First-principles data

Formula	Symmetry	Functional	Result
Mg10Si3O14(OH)4	Pnnm	DFT (r2SCAN)	H 1s electron count per atom (filled states) 0.3; centre of gravity of the occupied H 1s states with respect to the top of the valence band -5.09 eV; Si 3p electron count per atom (filled states) 0.9; centre of gravity of the occupied Si 3p states with respect to the top of the valence band -3.81 eV; O 2p electron count per atom (filled states) 5.3; centre of gravity of the occupied O 2p states with respect to the top of the valence band -2.07 eV
MgPd3Cu2	P-3m1	DFT (r2SCAN)	atomic volume 13.8 Å³/atom
TiNb7	I4/mmm	DFT (r2SCAN)	worst-axis ρ0λ 6.95 ×10⁻¹⁶ Ω m²
FeRu3Si2	P4/mmm	DFT (r2SCAN)	average QTAIM charge of Fe 0.61 e; average QTAIM charge of Ru -0.74 e; average QTAIM charge of Si 0.81 e
SrCaAg2	P4/mmm	DFT (r2SCAN)	unscreened Drude plasma frequency ħω_p 5.72 eV; unscreened plasma energy (minimum over polarisation directions) 5.50 eV; lowest plasmon excitation energy 7.12 eV; plasmonic figure of merit −ε′/ε″ at 633 nm 0.23; solar absorptivity of the opaque material 35 %; daylight transmission at 10 nm thickness 42 %
Ba3SrSb2O9	P-1	hybrid DFT (HSE06)	computed energy gap 5.13 eV
Ba2LaAl2As4	C2/m	r2SCAN+rVV10	K0 48 GPa
NaInSn2Br8	P2/m	r2SCAN+rVV10 shifted to the HSE06 gap	computed onset–gap separation (E_onset − E_gap) 0.28 eV; photon energy at which the direct absorption coefficient reaches 10 μm⁻¹ 2.64 eV; coefficient of direct absorption for 589 nm light 0.00 per μm; ideal solar cell efficiency for a 0.5 μm thick absorber with direct absorption only 12.4 %